Computed values

Formula & System & Functional & Remark & Result \\
\hline
a-Si3N4 with 4.3 NH2/nm² and 4.3 NH/nm² & etch step (*N)2SiF2 + HF(g) + NH3(g) → (*N)SiF3 + *NH + NH3(g) (HF breaking the Si-N back bond, with NH3 as the proton's relay; once the site has reacted with 1 HF), site: Si, initial bonds: F 1.59 Å, F 1.60 Å, N 1.71 Å, N 1.73 Å, bond broken: 1.71 Å, cell area: 1.16 nm² & r2SCAN+rVV10 & its edge-sharing tetrahedra may be unusually reactive; one patch of a glass that a learned potential made; one site of one small amorphous model; the surface is metastable, as it has a lower form & calculated gap between the highest occupied and lowest unoccupied levels of the thin slab, surface states included, after the step and loss of any gaseous product 3.91 eV \\
dimerized silicon (100)-(2×1) with one Si–H bond per dimer atom & reaction Si-H* + SiH2(NHtBu)2 → Si-NHtBu* + SiH3(NHtBu) (ligand's swap with surface hydrogen), 1.18 nm² surface cell & HSE06-D3(BJ)//r2SCAN+rVV10 & its k-points omit Γ, so the gap may be too wide & calculated thin-slab band gap with surface states for the starting surface 2.12 eV; ε_HOMO of the starting slab relative to the vacuum level -5.50 eV; slab LUMO energy relative to vacuum before the reaction step -3.38 eV; calculated E_gap (thin slab, incl. surface states, TS) 2.08 eV; calculated electronic gap of the thin slab model with its surface states following the reaction and release of any volatile product 2.07 eV; highest occupied level of the slab relative to the vacuum level after the reaction and removal of any gaseous product -5.08 eV \\
OH-terminated amorphous SiO2 (4.1 OH nm⁻²) & reaction O-H* + (O)2Ta(NMe2)3* → (O)3Ta(NMe2)2* + HNMe2 (later ligand exchange; following O-H* + Ta(NMe2)5 → O-Ta(NMe2)4* + HNMe2 and then O-H* + O-Ta(NMe2)4* → (O)2Ta(NMe2)3* + HNMe2; the grafted Ta is bonded to two O of the surface), 1.45 nm² surface cell & HSE06-D3(BJ)//r2SCAN+rVV10 & one patch of a glass that a learned potential made & calculated thin-slab band gap with surface states for the starting surface 4.80 eV; ε_HOMO of the starting slab relative to the vacuum level -6.05 eV; slab LUMO energy relative to vacuum before the reaction step -1.24 eV; calculated E_gap (thin slab, incl. surface states, TS) 4.26 eV; calculated electronic gap of the thin slab model with its surface states following the reaction and release of any volatile product 4.86 eV; highest occupied level of the slab relative to the vacuum level after the reaction and removal of any gaseous product -6.35 eV \\